Task: estimate the PBEsol result for beta-LiAl (ε = +3% along [111], all other strain components zero).
Answer: average distance from each atom to its closest neighbor 2.744 angstrom, shortest Li–neighbor distance in the first coordination shell 2.742 angstrom and maximum first-shell bond length around lithium 2.829 angstrom